First-principles data

When hexagonal Na3Sb [P63/mmc] (+2% biaxial (0001) strain at constant perpendicular cell length) is calculated with PBE+D3(BJ), the CBM effective mass is 0.06 mₑ.